## Cd3Se2Te (I-4m2)
SCAN results
hole mass (harmonic mean over directions): 0.199 m_e

## ordered Sc₀.₄In₀.₂Ga₀.₄N (I4mm, #107)
GGA-PBEsol results
hole mass (harmonic mean over directions): 0.604 m_e

## Li₂PbGeTe₂SSe (Cm, #8)
r²SCAN results
remark: doubtful
hole mass (harmonic mean over directions): 0.549 m_e

## KRbSnCl₆ (P3m1, #156)
LDA results
remark: doubtful
hole mass (harmonic mean over directions): 1.282 m_e

## AgMgAlTe3 (Cm)
GGA-PBEsol results
remark: doubtful
hole mass (harmonic mean over directions): 0.603 m_e

## ordered Mg₀.₄Zn₀.₆S₀.₂Te₀.₈ (R3m, #160)
GGA-PBEsol results
hole mass (harmonic mean over directions): 0.274 m_e
shear modulus (Hill average): 16.79 GPa
Young's modulus (Hill average): 44.85 GPa
elastic constant C11: 69.98 GPa
elastic constant C12: 32.13 GPa

## K2LaYTe4 (P2/m)
GGA-PBEsol results
hole mass (harmonic mean over directions): 0.401 m_e
shear modulus (Hill average): 16.69 GPa
Young's modulus (Hill average): 41.85 GPa
highest zone-centre vibration of the computed cell: 166.8 cm⁻¹
Poisson's ratio (Hill average): 0.254
longitudinal speed of sound in a polycrystal: 3.276 km/s

## BSi₂As (I-42d, #122)
HLE17 results
hole mass (harmonic mean over directions): 0.278 m_e

## defect chalcopyrite magnesium gallium selenide
vdW-DF3-opt2 results
hole mass (harmonic mean over directions): 0.368 m_e

## Al₂CS (P-4m2, #115)
LDA results
hole mass (harmonic mean over directions): 0.457 m_e
shear modulus (Hill average): 69.32 GPa
Young's modulus (Hill average): 174.6 GPa
elastic constant C11: 256.3 GPa
elastic constant C12: 25.94 GPa

## NaSrSCl (R3m, #160)
GGA-PBEsol results
remark: doubtful
hole mass (harmonic mean over directions): 1.473 m_e

## ordered GaP₀.₂₅As₀.₂₅Sb₀.₅ (Amm2, #38)
HSE03 results
hole mass (harmonic mean over directions): 0.102 m_e

## ordered Sc₀.₅In₀.₅N (Pmmm, #47)
LDA results
remark: doubtful
hole mass (harmonic mean over directions): 0.543 m_e

## ordered Sc₀.₂₅In₀.₂₅Al₀.₅N (P-4m2, #115)
GGA-PBEsol results
hole mass (harmonic mean over directions): 0.997 m_e
shear modulus (Hill average): 68.08 GPa
Young's modulus (Hill average): 179.9 GPa
elastic constant C11: 299.6 GPa
elastic constant C12: 64.09 GPa

## LuSc₃S₄F₄ (I4mm, #107)
MVS results
hole mass (harmonic mean over directions): 0.521 m_e

## Mg₂Ga₂Se₅ (P-3m1, #164)
PBEsol+D3(BJ) results
hole mass (harmonic mean over directions): 0.456 m_e

## Ca₂MnO₃ (P-3m1, #164)
GGA-PBEsol results
remark: doubtful
hole mass (harmonic mean over directions): 3.641 m_e

## HgMg₂S₂Se (R3m, #160)
optB88-vdW results
hole mass (harmonic mean over directions): 0.278 m_e

## ordered CdSiP₀.₅Sb₀.₅As (C2, #5)
HISS+SOC results
hole mass (harmonic mean over directions): 0.190 m_e
highest zone-centre vibration of the computed cell: 476.9 cm⁻¹
energy of mixing from Cd2Si2PAs3 and Cd2Si2PSb3 in the C2 structure: 9.910 meV/atom

## ordered Cs₀.₂₅K₀.₂₅Rb₀.₅NaTe (I4mm, #107)
r²SCAN results
remark: doubtful
hole mass (harmonic mean over directions): 1.122 m_e

## lithium hexafluoroplumbate (P-31m, #162)
mBEEF results
remark: doubtful
hole mass (harmonic mean over directions): 5.786 m_e

## Mo₃TeS₂Se₃ (Cm, #8)
r2SCAN+rVV10 results
hole mass (harmonic mean over directions): 0.996 m_e
highest zone-centre vibration of the computed cell: 417.1 cm⁻¹
energy of mixing from MoSSe and MoTeSe in the Cm structure: 1.785 meV/atom

## HgAlSI (P3m1, #156)
WC results
hole mass (harmonic mean over directions): 0.545 m_e

## Ga3BP4 (R3m)
GGA-PBEsol results
hole mass (harmonic mean over directions): 0.230 m_e
shear modulus (Hill average): 60.17 GPa
Young's modulus (Hill average): 149.3 GPa
elastic constant C11: 174.1 GPa
elastic constant C12: 55.10 GPa

## LiTiPdTl (F-43m, #216)
r²SCAN results
hole mass (harmonic mean over directions): 0.887 m_e

## CaMg2SeS2 (Immm)
r²SCAN results
hole mass (harmonic mean over directions): 0.502 m_e
highest zone-centre vibration of the computed cell: 289.0 cm⁻¹
energy of mixing from CaMg2S3 and CaMg2Se3 in the Immm structure: 9.450 meV/atom

## AlGaTe₅ (I-4, #82)
r2SCAN+D4 results
hole mass (harmonic mean over directions): 0.455 m_e
highest zone-centre vibration of the computed cell: 328.1 cm⁻¹

## Pb2TiHfO6 (P4mm)
GGA-PBEsol results
hole mass (harmonic mean over directions): 0.512 m_e

## CuHg₂GaS₄ (I-4, #82)
PBEsol+U results
remark: doubtful: the gap is so narrow that the bands may be inverted
hole mass (harmonic mean over directions): 0.124 m_e

## ordered MgS₀.₈Se₀.₂ (I4/mmm, #139)
r²SCAN results
hole mass (harmonic mean over directions): 0.509 m_e

## Mg3ZnSe4 (Amm2)
GGA-PBEsol results
hole mass (harmonic mean over directions): 0.790 m_e
highest zone-centre vibration of the computed cell: 309.1 cm⁻¹
energy of mixing from MgSe and ZnSe in the P42/mnm structure: 11.21 meV/atom

## In₃YSb₂Se₆ (Cm, #8)
rMS-RPBEl results
hole mass (harmonic mean over directions): 1.035 m_e